formula, system, method, remark, net s spin on the atom (in its PAW sphere) [electrons], net p spin on the atom (in its PAW sphere) [electrons], net d spin on the atom (in its PAW sphere) [electrons]
InGaZnO4 in a low-density amorphous state at 4.75 g/cm³, "In atom (neighbours O at 2.09, 2.11, 2.12 and 2.22 Å; nearest metal Ga at 3.08 Å; 1.76 Å from the defect) at an O vacancy (charge +1; the missing O was bonded to 1 In and 2 Ga; nearest metals In at 1.8 Å, Ga at 1.8 Å, Ga at 2.8 Å, Ga at 3.2 Å and Zn at 3.6 Å)", HSE06 on r²SCAN geometries, a learned potential made the glass; this form is never the stable one in HSE06, 0.054, 0.041, 0.012